{"formula": "Zr–O scission in ZrO₂ by NH₂OH(aq) (attacking atom: O, cluster model: Zr(OH)₃-OZr(OH)₃)", "case": "3 extra explicit H2O, [etchant] = 1 M, direct route, no adduct", "xc": "ωB97M-V/SMD//B3LYP-D4", "remark": "this method missed its lab check; the metal has fewer neighbors than in many solids, so may react far more easily than its film; the metal may hold too few waters; ωB97M-V's barriers on metals are below measured ones; forms with a further bridge, which can be much lower, were left out", "gas-phase electronic part of the Gibbs energy barrier at 25 °C [kJ/mol]": 63.3, "continuum solvation part of the Gibbs energy barrier at 25 °C [kJ/mol]": -8.4, "zero-point part of the Gibbs energy barrier at 25 °C [kJ/mol]": -3.1, "thermal enthalpy part of the Gibbs energy barrier at 25 °C [kJ/mol]": 0.0, "entropic (-TΔS) part of the Gibbs energy barrier at 25 °C [kJ/mol]": -0.8}